Simulation summary

Compound & Symmetry & Case & Method & Remark & Result \\
\hline
orthorhombic Co4Ni & #71 & (100) biaxial strain, ε = -2% & EAM (force field) & - & ΔE vs. the undeformed cell 9.062 meV atom⁻¹; mean in-plane normal stress in the tension-positive convention -5.787 GPa \\
orthorhombic TaPt6Pb & #38 & (100) plane strained biaxially by +1%, remaining dimensions unchanged & PET-MAD-S 1.6 (machine-learned potential) & - & ΔE vs. the undeformed cell 3.834 meV atom⁻¹; mean in-plane normal stress in the tension-positive convention 3.619 GPa \\
Ni2Cu & P-3m1 & +1.5% biaxial strain in the (0001) plane, other dimensions held & EAM (force field) & - & ΔE vs. the undeformed cell 5.598 meV atom⁻¹; mean in-plane normal stress in the tension-positive convention 5.053 GPa \\
monoclinic Y5ScNi2Zn4 & #12 & (001) biaxial strain, ε = +3% & PET-OMAD-S (machine-learned potential) & - & ΔE vs. the undeformed cell 13.32 meV atom⁻¹; mean in-plane normal stress in the tension-positive convention 3.390 GPa \\
trigonal ordered Ga0.75Al0.25Se0.75S0.25 & #156 & (0001) plane strained biaxially by +1.5%, remaining dimensions unchanged & r²SCAN+D3(BJ) & - & ΔE vs. the undeformed cell 4.133 meV atom⁻¹; mean in-plane normal stress in the tension-positive convention 1.935 GPa \\
orthorhombic C2H4S2 & #33 & shear strain of +0.75% between the [010] and [100] directions & r²SCAN+D4 & doubtful: the cell may not be fully relaxed & ΔE vs. the undeformed cell 0.068 meV atom⁻¹ \\
monoclinic ordered Hf0.25Zr0.75S0.75Se1.25 & #8 & shear strain of +1.5% between the [010] and [100] directions & rev-vdW-DF2 & - & ΔE vs. the undeformed cell 0.205 meV atom⁻¹; shear stress 0.183 GPa \\
monoclinic BaSiP2O8 & #12 & (001) biaxial strain, ε = -2.4% & PBEsol & doubtful: two programs disagree under PBEsol & ΔE vs. the undeformed cell 12.88 meV atom⁻¹ \\
2H-indium arsenide & - & (10-10) biaxial strain, ε = -0.8% & GFN1-xTB (tight binding) & - & ΔE vs. the undeformed cell 0.833 meV atom⁻¹; mean in-plane normal stress in the tension-positive convention -0.597 GPa \\
delafossite YCuO2 & #166 & (10-10) plane strained biaxially by +2.4%, remaining dimensions unchanged & r2SCAN & - & ΔE vs. the undeformed cell 16.59 meV atom⁻¹; mean in-plane normal stress in the tension-positive convention 7.141 GPa \\
B20 cobalt monosilicide & - & (110) plane strained biaxially by +3%, remaining dimensions unchanged & MACE-MPA-0 (machine-learned potential) & - & ΔE vs. the undeformed cell 31.66 meV atom⁻¹; mean in-plane normal stress in the tension-positive convention 14.29 GPa \\
tetradymite (Bi2Te2S) & - & shear strain of +4.5% between the [1-100] and [0001] directions & rev-vdW-DF2 & - & ΔE vs. the undeformed cell 3.368 meV atom⁻¹; shear stress 0.653 GPa \\
trigonal Ge2Ga2Te5 & #164 & (0001) plane strained biaxially by +1%, remaining dimensions unchanged & r²SCAN+rVV10 & doubtful & ΔE vs. the undeformed cell 1.654 meV atom⁻¹ \\
monoclinic HfMnAu6 & #12 & +1.2% axial strain in the [010] direction & PET-OMat-S (machine-learned potential) & - & ΔE vs. the undeformed cell 0.489 meV atom⁻¹; uniaxial stress (tension positive) 0.782 GPa \\
Sr2Sc2O5 & P4/mmm & -2.25% biaxial strain in the (100) plane & MACE-MPA-0+D3(BJ) (machine-learned potential) & - & ΔE vs. the undeformed cell 4.709 meV atom⁻¹; mean in-plane normal stress in the tension-positive convention -2.794 GPa \\
rhombohedral ordered CdS0.5Se0.5 & #166 & shear strain of +4.5% between the [1-100] and [11-20] directions & SOGGA & - & ΔE vs. the undeformed cell 4.115 meV atom⁻¹; shear stress 1.476 GPa \\
tetragonal ordered Mg0.25Zn0.75Pt & #139 & (100) biaxial strain, ε = +2.4% & PET-OMAD-S (machine-learned potential) & - & ΔE vs. the undeformed cell 9.986 meV atom⁻¹; mean in-plane normal stress in the tension-positive convention 4.355 GPa \\
trigonal In5GaSb5As & #156 & (0001) plane strained biaxially by +1.5%, remaining dimensions unchanged & PBEsol & - & ΔE vs. the undeformed cell 4.750 meV atom⁻¹; mean in-plane normal stress in the tension-positive convention 1.519 GPa \\
rock-salt TaC & Fm-3m & +1.6% biaxial strain in the (001) plane & PBEsol & doubtful & ΔE vs. the undeformed cell 14.75 meV atom⁻¹ \\
tetragonal K2TeBrCl5 & #107 & ε = +2.4% along [100], all other strain components zero & r2SCAN & - & ΔE vs. the undeformed cell 1.205 meV atom⁻¹; uniaxial stress (tension positive) 0.512 GPa \\
YAuSnS3 & Cmcm & +1.5% biaxial strain in the (001) plane & PET-MAD-S 1.6+D3(BJ) (machine-learned potential) & - & ΔE vs. the undeformed cell 3.028 meV atom⁻¹; mean in-plane normal stress in the tension-positive convention 1.306 GPa \\
tetragonal CuAgB2Se4 & #82 & (001) biaxial strain, ε = +1% & PET-MAD-S 1.6 (machine-learned potential) & - & ΔE vs. the undeformed cell 1.192 meV atom⁻¹; mean in-plane normal stress in the tension-positive convention 1.039 GPa \\
trigonal Hf6PtSn & #147 & (0001) biaxial strain, ε = +3% & PET-OMat-S (machine-learned potential) & - & ΔE vs. the undeformed cell 21.11 meV atom⁻¹; mean in-plane normal stress in the tension-positive convention 5.244 GPa \\
rhombohedral ordered HgSe0.75Te0.25 & #160 & (0001) biaxial strain, ε = +1% & Stillinger-Weber (force field) & - & ΔE vs. the undeformed cell 1.410 meV atom⁻¹; mean in-plane normal stress in the tension-positive convention 0.765 GPa \\
orthorhombic Si4CSn3 & #25 & (001) biaxial strain, ε = +1% & GFN1-xTB (tight binding) & - & ΔE vs. the undeformed cell 1.260 meV atom⁻¹; mean in-plane normal stress in the tension-positive convention 1.067 GPa \\
rhombohedral TcCuF6 & #148 & (0001) biaxial strain, ε = -1.5% & r2SCAN & - & ΔE vs. the undeformed cell 1.358 meV atom⁻¹; mean in-plane normal stress in the tension-positive convention -0.882 GPa \\
orthorhombic MnFeCo2Ni4 & #25 & (001) biaxial strain, ε = -1.5% & MACE-MPA-0 (machine-learned potential) & - & ΔE vs. the undeformed cell 4.231 meV atom⁻¹; mean in-plane normal stress in the tension-positive convention -4.140 GPa \\
cubic Cs2TlAlCl6 & #225 & (111) biaxial strain, ε = +0.75% & PET-OMat-S+D3(BJ) (machine-learned potential) & - & ΔE vs. the undeformed cell 0.281 meV atom⁻¹; mean in-plane normal stress in the tension-positive convention 0.192 GPa \\
InN (indium nitride) & - & shear strain of +4.5% between the [11-20] and [1-100] directions & MACE-MPA-0 (machine-learned potential) & - & ΔE vs. the undeformed cell 5.184 meV atom⁻¹; shear stress 2.277 GPa \\
monoclinic NiPtAg4Cu10 & #6 & +3% axial strain in the [001] direction & SevenNet-l3i5 (machine-learned potential) & - & ΔE vs. the undeformed cell 5.396 meV atom⁻¹; uniaxial stress (tension positive) 4.118 GPa \\
rhombohedral Ta2Mo5 & #166 & (10-10) biaxial strain, ε = -2% & PET-OMat-S (machine-learned potential) & - & ΔE vs. the undeformed cell 14.74 meV atom⁻¹; mean in-plane normal stress in the tension-positive convention -7.289 GPa \\
tetragonal ordered Mg0.2Cd0.4Hg0.4Se & #119 & (001) biaxial strain, ε = -0.8% & PBEsol & - & ΔE vs. the undeformed cell 0.505 meV atom⁻¹; mean in-plane normal stress in the tension-positive convention -0.330 GPa \\